First-principles data

Formula	Case	Theory	Remark	Transition level above valence band of orthorhombic Hf0.5Zr0.5O2 (+2/+1) [eV]	Transition level below conduction band of orthorhombic Hf0.5Zr0.5O2 (+2/+1) [eV]	Transition level above valence band of amorphous SiO2 (+2/+1) [eV]	Transition level below conduction band of amorphous SiO2 (+2/+1) [eV]
O vacancy near the interface of orthorhombic Hf$_{0.5}$Zr$_{0.5}$O$_{2}$(100) on amorphous SiO$_{2}$	1.8 Å from interface 2 on the o-Hf$_{0.5}$Zr$_{0.5}$O$_{2}$ side, site with 1 Hf and 2 Zr neighbours	DFT-HSE06	one site in one model; not converged with the cell's size; this method missed its lab check	3.79	1.78	4.22	3.25